First-principles data

Sn5Si7 (P3m1) was studied in DFT (PBEsol), where its calculated band gap E_g equals 0.00 eV. Within hybrid DFT (HSE06), tetragonal Nb6 V1 Zn1 (I4/mmm, #139) is found to have a calculated band gap E_g of 0.00 eV.